Computed values

rev-vdW-DF2 run on Zn(C2H5)2F on the (0001) surface of ruthenium (remark: some starts fell apart, so it may be short-lived) finished: net QTAIM charge on the adsorbate = -0.45 e, work function change upon adsorption at one adsorbate per 1.02 nm² = -1.03 eV, highest unscaled harmonic adsorbate frequency ω_max = 2980 cm^-1
r2SCAN+rVV10 run on atomic H adsorbed on α-quartz SiO2(0001) with 9.7 geminal silanols per nm², coverage 0.70 per nm² finished: net atoms-in-molecules (Bader) charge on the adsorbate = 0.01 e, adsorption-induced vacuum level shift = 0.00 eV, absolute value of the Hirshfeld magnetic moment on the adsorbate = 0.87 μB
rev-vdW-DF2 run on cyclo-CH2CH2CH2CH2CH2CH_ads at the Mo(111) surface finished: net QTAIM charge on the adsorbate = -0.52 e, work function change upon adsorption at one adsorbate per 1.2 nm² = -0.59 eV, highest unscaled harmonic adsorbate frequency ω_max = 2972 cm^-1
rev-vdW-DF2 run on CH3C(N)NCH2O adsorbed on Cu(111) finished: net QTAIM charge on the adsorbate = -1.39 e, work function change upon adsorption at one adsorbate per 0.9 nm² = -0.71 eV, highest unscaled harmonic adsorbate frequency ω_max = 3059 cm^-1
rev-vdW-DF2 run on CH3C(CH)O adsorbed on Ir(211) finished: net QTAIM charge on the adsorbate = -0.39 e, work function change upon adsorption at one adsorbate per 1.09 nm² = -0.78 eV, highest unscaled harmonic adsorbate frequency ω_max = 3058 cm^-1
r2SCAN+rVV10 run on HI on Si(100)-(2×1) with each dimer atom capped by a single H, adsorbed without dissociation, 0.85/nm² finished: net atoms-in-molecules (Bader) charge on the adsorbate = 0.01 e, adsorption-induced vacuum level shift = 0.05 eV